{"compound": "triclinic Ag₂Te₂S", "space_group": "P1̄", "system": "point defect Se_Te (next to 3 Ag and 1 Te), 1/12 substitution", "method": "optPBE-vdW", "density of states within about 0.4 eV of the Fermi level [states/eV per atom]": 0.398}
{"compound": "filled beta-Mn-type Mo₃Pt₂N", "system": "point defect In_Mo, 1/12 substitution", "method": "SG4", "calculated gap between filled and empty levels [eV]": 0.000}
{"compound": "monoclinic Cd₂Zn₂Se₃Te", "space_group": "Pm", "system": "point defect Te_Zn (q = 0) (site 2 of 4), supercell size: 32 atoms", "method": "DFT (r2SCAN)", "mean outward shift of the defect site's first shell of neighbours [Å]": 0.266, "largest shift of a host atom [Å]": 0.412}
{"compound": "rhombohedral Ge₆SnSe₈", "space_group": "R3̄", "system": "free-standing 2D crystal, 2-layer stack", "method": "DFT-LDA", "ionization potential [eV]": 5.48}
{"compound": "tetragonal SrZnSb₂", "space_group": "P4/nmm", "system": "point defect Ca_Sr, 1/8 substitution", "method": "hybrid DFT (HSE06)", "remark": "doubtful", "density of states within about 0.4 eV of the Fermi level [states/eV per atom]": 0.105}
{"compound": "(100) monoclinic Sr₂AgAl surface", "space_group": "P2₁/m", "system": "film thickness 11.9 Å", "method": "PET-OMat-S (machine-learned potential)", "surface energy [J/m2]": 0.40}
{"compound": "tetragonal TaMo₂", "space_group": "P4/mmm", "method": "hybrid DFT (HSE06)", "density of states within about 0.2 eV of the Fermi level [states/eV per atom]": 0.378}
{"compound": "hexagonal TaMoRu₃Pt₃", "space_group": "P6̄m2", "system": "point defect Pd_Pt, 1/9 substitution", "method": "TM", "remark": "doubtful: it includes the strain energy of another functional's geometry", "substitution energy [eV]": 0.50}
{"compound": "InAl3PAs3", "space_group": "Pm", "system": "neutral As vacancy (site 1 of 6), 32-atom cell", "method": "DFT (r2SCAN)", "remark": "doubtful", "net spin moment of the cell [μB]": 0.333, "largest spin moment on one atom [μB]": 0.043}
{"compound": "rhombohedral Sn₂AsTe", "space_group": "R3m", "method": "DFT (PBEsol)", "volume [Å³/atom]": 27.0}
{"compound": "orthorhombic La₂Pt₄NiGa₃", "space_group": "C222", "system": "point defect Pb_Ga (5-fold site), 1/9 substitution", "method": "DFT (r2SCAN)", "substitution energy [eV]": 1.41}
{"compound": "monoclinic Hf₄Pt₂NiPdGe₄", "space_group": "Cm", "method": "hybrid DFT (HSE06)", "density [g/cm³]": 11.78, "mean distance to the nearest neighbour [Å]": 2.573, "lattice constant a [Å]": 14.14, "lattice constant b [Å]": 4.264, "lattice constant c [Å]": 7.402, "β of the conventional cell [°]": 99.83}